DFT results

At the optB88-vdW//rev-vdW-DF2 level, the reaction AlH(CH3)2Br* + ScBr2* → AlH(CH3)Br* + Sc(CH3)Br2* on Al/Sc-terminated Al3Sc(111) (remark: the same calculation in rev-vdW-DF2 missed its lab check; the saddle is only one stage's, and another may be higher; DFT didn't follow the whole path) shows an activation barrier with respect to the separately adsorbed reactants of 0.74 eV.